Calculated properties

## cubic PtZnSn (No. 216)
PBE results
mass per unit volume: 10.39 g/cm³
ΔE vs. competing phases: 10 meV/atom
cohesive energy (E_coh): 3.72 eV/atom
density of states at the Fermi level: 0.40 per eV per atom